DFT results

Q: What does BEEF-vdW on rev-vdW-DF2 geometries give for an ordered monolayer of the amine C18H39N (R-NH2 → RNH2*, R = octadecyl) on clean Mo(110) (3.58 molecules per nm², 1 per cell) (remark: this kind of calculation missed its lab check; such changes were mostly too negative)?
A: The overlayer-induced change in work function ΔW is -2.19 eV.

Q: What does r²SCAN+rVV10 on rev-vdW-DF2 geometries give for an ordered monolayer of the thiol C8H18S (R-SH → RS* + H*, R = octyl, H* on a surface anion) on clean AlN(10-10) surface (4.32 molecules per nm², 2 per cell) (remark: this kind of calculation missed its lab check; such changes were mostly too negative)?
A: The coating-induced work function change Δφ from the vacuum level shift under flat-band conditions is -0.31 eV.

Task: estimate the BEEF-vdW on rev-vdW-DF2 geometries result for an ordered monolayer of the phosphonic acid C6H7O3P (R-PO(OH)2 → RPO3* + H2, R = phenyl) on clean Co(0001) (3.81 molecules per nm², 2 per cell) (remark: this kind of calculation missed its lab check; such changes were mostly too negative).
Answer: overlayer-induced change in work function ΔW -1.11 eV

Q: What does r²SCAN+rVV10 on rev-vdW-DF2 geometries give for an ordered monolayer of the aminosilane C15H35NOSi (O-H* + R-SiMe2(NMe2) → O-SiMe2R* + HNMe2, R = 11-hydroxyundecyl) on α-quartz SiO<sub>2</sub>(0001) slab with a geminal hydroxyl coverage of 9.7 OH/nm² (2.44 molecules per nm², 2 per cell) (remark: this kind of calculation missed its lab check; such changes were mostly too negative)?
A: The coating-induced work function change Δφ from the vacuum level shift under flat-band conditions is -1.26 eV.

Task: estimate the optB88-vdW on rev-vdW-DF2 geometries result for an ordered monolayer of the thiol C6H6S (R-SH → RS* + ½ H2, R = phenyl) on clean Ta(110) (3.72 molecules per nm², 2 per cell) (remark: this kind of calculation missed its lab check; such changes were mostly too negative; noisy by about 0.05 eV; a packing with broken molecules is lower, so the layer may not last).
Answer: overlayer-induced change in work function ΔW -1.82 eV

Q: What does optB88-vdW on rev-vdW-DF2 geometries give for an ordered monolayer of the carboxylic acid C13H26O2 (R-COOH → RCOO* + H*, R = dodecyl, H* on a surface anion) on bare anatase TiO2(101) (5.17 molecules per nm², 2 per cell) (remark: this kind of calculation missed its lab check; such changes were mostly too negative)?
A: The coating-induced work function change Δφ from the vacuum level shift under flat-band conditions is -1.04 eV.

Task: estimate the r²SCAN+rVV10 on rev-vdW-DF2 geometries result for an ordered monolayer of the amine C18H39N (R-NH2 → RNH2*, R = octadecyl) on bare (001)-oriented monoclinic WO<sub>3</sub> surface (3.69 molecules per nm², 2 per cell) (remark: this kind of calculation missed its lab check; such changes were mostly too negative).
Answer: coating-induced work function change Δφ from the vacuum level shift under flat-band conditions -1.99 eV

Task: estimate the r²SCAN+rVV10 on rev-vdW-DF2 geometries result for an ordered monolayer of the amine C18H39N (R-NH2 → RNH2*, R = octadecyl) on clean W(110) (4.04 molecules per nm², 2 per cell) (remark: this kind of calculation missed its lab check; such changes were mostly too negative).
Answer: overlayer-induced change in work function ΔW -2.86 eV

Task: estimate the rev-vdW-DF2 result for an ordered monolayer of the thiol C8H18S (R-SH → RS* + ½ H2, R = octyl) on clean Ag(111) (4.63 molecules per nm², 1 per cell) (remark: this kind of calculation missed its lab check; without the metal adatoms that real thiolates bind; such changes were mostly too negative).
Answer: overlayer-induced change in work function ΔW -0.58 eV

Q: What does rev-vdW-DF2 give for an ordered monolayer of the phosphonic acid C10H6F17O3P (R-PO(OH)2 → RPO3H* + H*, R = 1H,1H,2H,2H-perfluorodecyl, H* on a surface anion) on bare α-Al<sub>2</sub>O<sub>3</sub>(0001) slab (2.56 molecules per nm², 1 per cell) (remark: this kind of calculation missed its lab check; such changes were mostly too negative; protons moved, so the layer isn't quite the equation's product; includes a rearrangement of the surface)?
A: The coating-induced work function change Δφ from the vacuum level shift under flat-band conditions is 1.39 eV.

Q: What does BEEF-vdW on rev-vdW-DF2 geometries give for an ordered monolayer of the alcohol C10H5F17O (R-OH → RO* + H*, R = 1H,1H,2H,2H-perfluorodecyl, H* on a surface anion) on bare (-111)-oriented monoclinic HfO<sub>2</sub> surface (2.29 molecules per nm², 1 per cell) (remark: this kind of calculation missed its lab check; such changes were mostly too negative)?
A: The coating-induced work function change Δφ from the vacuum level shift under flat-band conditions is -1.14 eV.

Q: What does BEEF-vdW on rev-vdW-DF2 geometries give for an ordered monolayer of the phosphonic acid C10H6F17O3P (R-PO(OH)2 → RPO3H* + ½ H2, R = 1H,1H,2H,2H-perfluorodecyl) on bare Au(111) (2.75 molecules per nm², 1 per cell) (remark: this kind of calculation missed its lab check; such changes were mostly too negative; without the herringbone reconstruction)?
A: The overlayer-induced change in work function ΔW is 1.01 eV.

Task: estimate the r²SCAN+rVV10 on rev-vdW-DF2 geometries result for an ordered monolayer of the phosphonic acid C18H39O3P (R-PO(OH)2 → RPO3* + H2, R = octadecyl) on clean TiN(100) surface (3.2 molecules per nm², 2 per cell) (remark: this kind of calculation missed its lab check; such changes were mostly too negative).
Answer: overlayer-induced change in work function ΔW 0.91 eV

Task: estimate the r²SCAN+rVV10 on rev-vdW-DF2 geometries result for an ordered monolayer of the phosphonic acid C6H2F5O3P (R-PO(OH)2 → RPO3H* + H*, R = pentafluorophenyl, H* on a surface anion) on bare Cu2O(111) (3.23 molecules per nm², 2 per cell) (remark: this kind of calculation missed its lab check; such changes were mostly too negative; a non-stoichiometric surface may be more stable; includes a rearrangement of the surface).
Answer: coating-induced work function change Δφ from the vacuum level shift under flat-band conditions 0.56 eV

Q: What does r²SCAN+rVV10 on rev-vdW-DF2 geometries give for an ordered monolayer of the thiol C12H10S (R-SH → RS* + ½ H2, R = biphenyl-4-yl) on clean Ru(0001) (3.17 molecules per nm², 1 per cell) (remark: this kind of calculation missed its lab check; such changes were mostly too negative)?
A: The overlayer-induced change in work function ΔW is -1.48 eV.

Task: estimate the optB88-vdW on rev-vdW-DF2 geometries result for an ordered monolayer of the thiol C11H25NS (R-SH → RS* + ½ H2, R = 11-aminoundecyl) on bare Cu(111) (4.55 molecules per nm², 1 per cell) (remark: this kind of calculation missed its lab check; without the metal adatoms that real thiolates bind; such changes were mostly too negative; noisy by about 0.05 eV).
Answer: overlayer-induced change in work function ΔW -1.40 eV